When SrYAuSe₃ [P2₁/m, no. 11] is calculated with DFT-LDA (remark: doubtful: it includes the strain energy of another functional's geometry), the E_form is -1.50 eV per atom.
When the (11-20) surface of TlAsTe2 [R3m] (10.4 Å film) is calculated with DFT-LDA, the conduction band minimum below the vacuum level is 3.96 eV.
We ran r²SCAN+rVV10 on Ti3Ag2Al [P4/mmm] and found that its magnetization M is 0.46 μB/atom.
We ran evGW@r²SCAN on Ag2HgGeTe3S [P1] and found that its calculated electronic band gap is 0.82 eV.
We ran r²SCAN on a (001)-oriented surface of Fe₂Pd₅ [C2/c, no. 15] (10.5 Å thick layer) and found that its work function is 4.54 eV.
We ran GGA-PBEsol on Cd substituting for In in Sc3In2Al [P4/mmm] (1 in 8) and found that its DOS within ~0.4 eV of EF is 0.815 states/eV per atom.
When the (100) surface of BaMgO2 [P4/nmm] (5.9 Å film) is calculated with HSE, the E_vac − E_VBM is 4.76 eV.
We ran rVV10 on a sheet of Ta2WMoO11 [R3m] (2 layers) (remark: doubtful) and found that its hole effective mass mh* harmonically averaged over directions is 1.736 m₀.
We ran HSE on the (100) surface of Ir5Co4 [I4/mmm] (7.8 Å film) (remark: not the ground state) and found that its calculated electronic band gap is 0.00 eV.
When Pd₂PtSn₄ [C2/m, no. 12] is calculated with MACE-MPA-0 (machine-learned potential), the average volume per atom is 22.1 Å³ per atom.
When the (100) surface of CaCuAl [Pnma] (10.5 Å film) is calculated with HSE (remark: doubtful: it includes the strain energy of another functional's geometry), the surface energy γ is 1.05 J m⁻².
When Co3PdPtNi3 [Fmmm] is calculated with r²SCAN, the density is 11.34 g cm⁻³, the avg. NN distance rNN is 2.531 Å, the length of lattice vector a is 7.103 Å, the lattice parameter b is 7.432 Å, the length of lattice vector c is 14.53 Å and the avg. distance from Pt to its 12 NNs is 2.569 Å.
When the (110) surface of CrRh4 [I4/m] (12.6 Å film) is calculated with GGA-PBEsol, the magnetization M is 0.24 μB/atom.
When Pt_Ni (site 1 of 2) in trilayer nickelate La438 (sublattice concentration 1/6) is calculated with r²SCAN, the length of lattice vector a is 3.986 Å, the length of lattice vector c is 26.40 Å, the mean dopant-site bond length (CN = 4) is 2.036 Å and the change in cell volume per atom is 2.513 %.
When HfZr2Ga2 [P4/mbm] is calculated with MS-PBEl (remark: doubtful: it includes the strain energy of another functional's geometry), the E_form is -0.59 eV per atom.
We ran DFT-LDA on the (11-20) surface of La2NiCuGe2 [P-6m2] (8.3 Å film) and found that its work function is 3.83 eV.
We ran GGA-PBEsol on a neutral Ta vacancy in TaW2Mo [F-43m] (32-atom cell) and found that its DOS within ~0.4 eV of EF is 0.596 states/eV per atom.
We ran r²SCAN on Al_Sn (site 2 of 3) in La₂Ni₃IrSn₄ [C222, no. 21] (sublattice concentration 1/12) and found that its DOS within ~0.4 eV of EF is 0.617 states/eV per atom.
When V_Pt (q = 0) in PtAgCu₃ [I4mm, no. 107] (45 atoms per supercell) is calculated with HSE, the DOS within ~0.4 eV of EF is 0.256 states/eV per atom.
We ran r²SCAN on ordered TiAgCuAl₀.₅Ga₀.₅ [P4̄m2, no. 115] and found that its density is 7.426 g cm⁻³, its avg. NN distance rNN is 2.687 Å, its avg. distance from Al to its 8 NNs is 2.685 Å and its avg. distance from Ga to its 8 NNs is 2.698 Å.
When ordered Co₂VSi₁.₅Ge₀.₅ [Amm2, no. 38] is calculated with HSE (remark: doubtful: the cells may be in different spin or electronic states, so their differences needn't come from the stated change), the DOS within ~0.4 eV of EF is 0.217 states/eV per atom, the spin polarisation near the Fermi level is -58.27 %, the maximum site-projected spin moment is 2.329 Bohr magnetons and the mixing enthalpy with respect to I4/mmm Co₂VSi₂ and I4/mmm Co₂VGe₂ is -76.83 meV/atom.
When Ba₄Sr₄Cu₃AgSb₄ [P4̄3m, no. 215] is calculated with revPBE0 (remark: doubtful: it includes the strain energy of another functional's geometry), the mixing enthalpy with respect to F4̄3m BaSrAgSb and F4̄3m BaSrCuSb is 0.470 meV/atom.
We ran r²SCAN on Li substituting for Ga (3-fold site) in MoGa3 [P42/mnm] (1 in 24) and found that its ΔE_sub is 1.12 eV.
We ran BEEF-vdW on SrZnIn₂Sn [I4mm, no. 107] and found that its DOS within ~0.2 eV of EF is 0.261 states/eV per atom.